Simulation summary

the second transition state in the aqueous cleavage of the Sn-O bond of Sn(OH)3-OSn(OH)3 (a cluster model of SnO2) by F⁻, 2 further explicit waters, etchant at 1 mol/L, a path on which the metal first binds the new group; at this point: Sn-O breaks | B3LYP-D4/C-PCM | Sn-O distance (bond to the leaving group) 3.277 Å | magnitude of the imaginary frequency 62 cm-1
transition state in the aqueous cleavage of the Sn-O bond of Sn(OH)3-OSn(OH)3 (a cluster model of SnO2) by water, 2 further explicit waters, in pure water, hydrolysis; at this point: Sn-O breaks | B3LYP-D4/C-PCM | Sn-O distance (bond to the leaving group) 3.422 Å | magnitude of the imaginary frequency 32 cm-1